{"compound": "Sn3GeSe4", "space_group": "R3m, #160", "system": "+0.5% uniaxial strain along [0001]", "method": "DFT-LDA", "E_strained − E_unstrained [meV atom⁻¹]": 0.064, "uniaxial stress (+ tensile, − compressive) [GPa]": 0.161}